Calculated properties

Crystal  Case  Functional  Remark  Result
Ga₂O₃ in the amorphous phase  O atom (bonded to 3 Ga; 3.95 Å from the defect) (the higher in coupling of 2 such) at interstitial H (charge +1; as a hydroxyl; nearest metals Ga at 2.4 Å, Ga at 2.5 Å, Ga at 2.7 Å, Ga at 3.0 Å and Ga at 3.5 Å)  HSE06 on r2SCAN geometries  such values missed their lab check; a learned potential made the glass; includes a lasting rearrangement of the glass  C_Q(¹⁷O) 5.52 MHz
amorphous In-Ga-Zn oxide (In:Ga:Zn = 2:3:1)  O atom (bonded to 1 In and 2 Ga; 2.77 Å from the defect) at an O vacancy (charge 0; the missing O was bonded to 2 In and 2 Ga; nearest metals Ga at 1.6 Å, In at 2.0 Å, In at 2.2 Å, Ga at 2.2 Å and Zn at 3.5 Å)  r2SCAN  such values missed their lab check; a learned potential made the glass  C_Q(¹⁷O) 3.67 MHz; asymmetry parameter η of the electric field gradient tensor 0.60
amorphous indium gallium oxide with an atomic In:Ga ratio of 1:5  O atom (bonded to 3 Ga; 3.17 Å from the defect) at interstitial H (charge -1; as a hydroxyl; nearest metals Ga at 2.4 Å, In at 2.6 Å, Ga at 2.7 Å, Ga at 2.9 Å and Ga at 2.9 Å)  LAK on r2SCAN geometries  such values missed their lab check; a learned potential made the glass; metals trap two of the electrons, and in HSE06 such forms are almost never as stable as charge +1  C_Q(¹⁷O) 6.59 MHz
amorphous indium zinc oxide with an atomic In:Zn ratio of 1:5  O atom (bonded to 4 Zn at 1.90 to 1.97 Å), defect-free, quenched sample 5  HSE06 on r2SCAN geometries  such values missed their lab check; a learned potential made the glass  C_Q(¹⁷O) 1.58 MHz
amorphous In-Ga oxide (In:Ga = 1:2)  O atom (bonded to 1 In and 2 Ga; 3.91 Å from the defect) at an O vacancy (charge +2; the missing O was bonded to 3 Ga; nearest metals Ga at 2.0 Å, Ga at 2.1 Å, Ga at 2.2 Å, In at 3.2 Å and Ga at 3.7 Å)  r2SCAN  such values missed their lab check; a learned potential made the glass; includes a lasting rearrangement of the glass  C_Q(¹⁷O) 5.35 MHz; asymmetry parameter η of the electric field gradient tensor 0.10
amorphous gallium zinc oxide with an atomic Ga:Zn ratio of 1:1  O atom (bonded to 3 Ga and 1 Zn; 3.49 Å from the defect) at an O vacancy holding one H (charge +1; as H on metal; the missing O was bonded to 1 Ga and 3 Zn; nearest metals Zn at 1.9 Å, Zn at 1.9 Å, Ga at 2.0 Å, Zn at 2.4 Å and Zn at 3.7 Å)  r2SCAN  such values missed their lab check; a learned potential made the glass; the sign means little, as η is near 1  C_Q(¹⁷O) -2.65 MHz; asymmetry parameter η of the electric field gradient tensor 0.91
amorphous gallium zinc oxide with an atomic Ga:Zn ratio of 2:1  O atom (bonded to 2 Ga and 1 Zn; 2.95 Å from the defect) at an O vacancy holding two H (charge 0; as two H on metals; the missing O was bonded to 2 Ga and 1 Zn; nearest metals Ga at 1.7 Å, Ga at 1.9 Å, Zn at 2.0 Å, Zn at 3.0 Å and Ga at 3.1 Å)  HSE06 on r2SCAN geometries  such values missed their lab check; a learned potential made the glass  C_Q(¹⁷O) 5.55 MHz
amorphous Ga-Zn oxide (Ga:Zn = 5:1)  O atom (bonded to 2 Ga and 1 Zn; 3.92 Å from the defect) at an O vacancy with one H 2.2 Å away (charge -1; as H on metal; the missing O was bonded to 2 Ga and 1 Zn; the metals nearest to the vacant site are Ga at 1.4 Å, Ga at 1.6 Å, Zn at 2.4 Å, Ga at 2.7 Å and Zn at 3.1 Å)  r2SCAN  such values missed their lab check; a learned potential made the glass; metals trap two of the electrons  C_Q(¹⁷O) 5.89 MHz; asymmetry parameter η of the electric field gradient tensor 0.32
amorphous multicomponent oxide with In, Ga and Zn cations in a mole ratio of 10:1:1  O atom (bonded to 3 In and 1 Zn; 3.62 Å from the defect) at an O vacancy (charge +2; the missing O was bonded to 4 In; nearest metals In at 2.0 Å, In at 2.2 Å, In at 2.3 Å, In at 2.3 Å and Ga at 3.4 Å)  LAK on r2SCAN geometries  such values missed their lab check; a learned potential made the glass; the sign means little, as η is near 1  C_Q(¹⁷O) 2.56 MHz
amorphous multicomponent oxide with In, Ga and Zn cations in a mole ratio of 2:1:2  O atom (bonded to 1 In, 1 Ga and 2 Zn; 3.70 Å from the defect) at an O vacancy with one H 2.9 Å away (charge -1; as H on metal; the missing O was bonded to 2 Ga and 1 Zn; the metals nearest to the vacant site are In at 2.1 Å, In at 2.1 Å, Zn at 2.2 Å, Zn at 3.3 Å and Ga at 3.4 Å)  LAK on r2SCAN geometries  such values missed their lab check; a learned potential made the glass; it may ionize in a larger cell; metals trap two of the electrons, and in HSE06 such forms are almost never as stable as charge +1; includes a lasting rearrangement of the glass  C_Q(¹⁷O) -2.03 MHz
amorphous InGaZnO4 (cooled at 3 K/ps)  O atom (of a hydroxyl; neighbours Ga at 1.91 Å (which has 4 O), Ga at 1.93 Å (4 O); H at 0.980 Å; 0.98 Å from the defect) at interstitial H (charge -1; as a hydroxyl; nearest metals Ga at 2.4 Å, Ga at 2.4 Å, Zn at 2.6 Å, Ga at 3.2 Å and Ga at 3.3 Å)  r2SCAN  such values missed their lab check; a learned potential made the glass; it may ionize in a larger cell; metals trap two of the electrons, and in HSE06 such forms are almost never as stable as charge +1  C_Q(¹⁷O) 7.19 MHz; asymmetry parameter η of the electric field gradient tensor 0.68
amorphous multicomponent oxide with In, Ga and Zn cations in a mole ratio of 3:1:1  O atom (bonded to 1 In and 3 Zn; 2.77 Å from the defect) at an O vacancy with one H 2.1 Å away (charge -1; as H on metal; the missing O was bonded to 1 In and 3 Zn; the metals nearest to the vacant site are Zn at 1.6 Å, Zn at 1.9 Å, In at 2.0 Å, Zn at 2.7 Å and Zn at 3.3 Å)  HSE06 on r2SCAN geometries  such values missed their lab check; a learned potential made the glass; it may ionize in a larger cell; metals trap two of the electrons, and in HSE06 such forms are almost never as stable as charge +1  C_Q(¹⁷O) 2.76 MHz
amorphous indium zinc oxide with an atomic In:Zn ratio of 5:1  O atom (bonded to 3 In; to 4 In without the defect; 2.98 Å from the defect) at an O vacancy holding two H (charge +2; as one H on metal and a hydroxyl; the missing O was bonded to 2 In and 1 Zn; nearest metals Zn at 1.8 Å, In at 2.2 Å, In at 2.5 Å, In at 3.4 Å and In at 3.4 Å)  r2SCAN  such values missed their lab check; a learned potential made the glass  C_Q(¹⁷O) 4.48 MHz; asymmetry parameter η of the electric field gradient tensor 0.45
amorphous In-Ga-Zn oxide (In:Ga:Zn = 1:1:2)  O atom (bonded to 3 Zn; to 1 In and 3 Zn without the defect; 2.07 Å from the defect) at an O vacancy (charge +2; the missing O was bonded to 4 Zn; nearest metals Zn at 2.2 Å, Zn at 2.5 Å, Zn at 2.6 Å, Ga at 3.3 Å and Ga at 3.6 Å)  LAK on r2SCAN geometries  such values missed their lab check; a learned potential made the glass; the sign means little, as η is near 1  C_Q(¹⁷O) -3.94 MHz
amorphous In-Ga-Zn oxide (In:Ga:Zn = 1:3:6)  O atom (bonded to 2 Ga and 1 Zn; to 2 Ga and 2 Zn without the defect; 3.75 Å from the defect) at an O vacancy (charge +2; the missing O was bonded to 1 Ga and 3 Zn; nearest metals Zn at 2.2 Å, Ga at 2.3 Å, Zn at 2.5 Å, Zn at 2.6 Å and Ga at 3.1 Å)  r2SCAN  such values missed their lab check; a learned potential made the glass; includes a lasting rearrangement of the glass  C_Q(¹⁷O) 3.99 MHz; asymmetry parameter η of the electric field gradient tensor 0.55
amorphous multicomponent oxide with In, Ga and Zn cations in a mole ratio of 2:1:3  O atom (bonded to 3 In and 1 Zn; 3.59 Å from the defect) at interstitial H (charge -1; as a hydroxyl; nearest metals Zn at 2.5 Å, In at 2.7 Å, Zn at 2.7 Å, Zn at 2.8 Å and In at 3.1 Å)  LAK on r2SCAN geometries  such values missed their lab check; a learned potential made the glass; metals trap two of the electrons, and in HSE06 such forms are almost never as stable as charge +1; includes a lasting rearrangement of the glass  C_Q(¹⁷O) 2.03 MHz